DFT results

When RbI (rocksalt, Fm-3m) is measured, the band gap is 6.1 eV. According to GGA-PBE, CsCl-type rubidium iodide has a theoretical band gap of 3.34 eV.
According to GFN1-xTB (tight binding), Ga6P5As [Cm] has a wavenumber of the lowest-lying optical phonon at the Brillouin zone centre (negative if imaginary) of 62.99 cm-1.
At the EAM (force field) level, FeCo3 [Pm-3m] shows an E − E(Cmmm) of 5.17 meV atom⁻¹.
At the r²SCAN level, a 2D sheet of TaSnSe4 shows an electronic density of states near the Fermi level (within about 0.2 eV) of 0.423 states/eV per atom.